Calculated properties

* clean Mo(110), reaction MoCl5 → MoCl4* + Cl* at a full inhibitor layer of HCOOH (bound by HCOOH → CHO2* + ½ H2; 7.2 per nm²), less one molecule per cell,, 1.54 nm² supercell: optB88-vdW//r2SCAN+rVV10 (remark: not checked against measurements; from a constrained structure, not a true saddle; the inhibitors move aside, over an unknown barrier) energy of the transition state with respect to the separated reactants -1.47 eV, activation energy Ea referenced to the adsorbed state 0.80 eV
* a-SiO₂ with an OH site density of 4.1 sites/nm², reaction O-H* + Hf(OtBu)4 → O-Hf(OtBu)3* + tBuOH (Hf(OtBu)4 = tetrakis(tert-butoxo)hafnium) at a full inhibitor layer of butylphosphonic acid (bound by BuPO3H2 + OH* → PC4H10O3* + H2O; 3.4 per nm²), 1.45 nm² supercell: ωB97M-V//r2SCAN+rVV10 (remark: not checked against measurements; from a constrained structure, not a true saddle; one patch of a glass that a learned potential made; other bonds change too; the slab has a lower form) energy of the transition state with respect to the separated reactants 5.32 eV
* a-Al₂O₃ with an OH site density of 7.2 sites/nm², reaction O-H* + BCl3 → O-BCl2* + HCl, 1.11 nm² supercell: rev-vdW-DF2//r2SCAN+rVV10 (remark: r2SCAN+rVV10 missed its lab check on barriers; a lower path may exist; one patch of a glass that a learned potential made; other bonds change too; the saddle may be that of another motion; the slab has a lower form) energy of the transition state with respect to the separated reactants -0.89 eV
* bare C54-TiSi2(001), reaction [C4H7O]* + Hf(NMe2)4 → NMe2* + [C4H7O]Hf(NMe2)3* (Hf(NMe2)4 = tetrakis(dimethylamido)hafnium) at a full inhibitor layer of butanal (bound by butanal → C4H7O* + H*; 3.8 per nm²), 1.57 nm² cell: optB88-vdW//r2SCAN+rVV10 (remark: not checked against measurements; from a constrained structure, not a true saddle; the slab has a lower form) energy of the transition state with respect to the separated reactants 0.43 eV, activation energy Ea referenced to the adsorbed state 1.73 eV